molybdenum (No. 229), free-standing 0.73 nm thick (111) film, 8-atomic-layer-thick film; PBEsol on rescaled r2SCAN geometries; N(E$_F$): 0.937 states/(eV atom)
iridium (No. 225), free-standing 1.78 nm thick (111) film, 8-atomic-layer-thick film; PBEsol on rescaled r2SCAN geometries; N(E$_F$): 0.973 states/(eV atom)
copper (No. 225), randomly placed Al atoms on Cu sites, N$_{defects}$/N$_{sites}$ = 2.9/100; r2SCAN on PBEsol geometries; N(E$_F$): 0.28 states/(eV atom)